Calculated properties

## Y2BiTe (11-20) in R-3m, rhombohedral, 8.7 Å thick
hybrid DFT (HSE06) results
work function: 3.33 eV

## LaNi4Ge2 (101) in I4/mcm, tetragonal, 13.1 Å thick
optPBE-vdW results
work function: 3.79 eV

## Ba6Mg2In in Fmmm, (010) surface, 14.9 Å film
vdW-DF results
work function: 0.40 eV

## NbInS2 (11-20) in P-6m2, hexagonal, 6.6 Å thick
DFT (r2SCAN) results
work function: 4.32 eV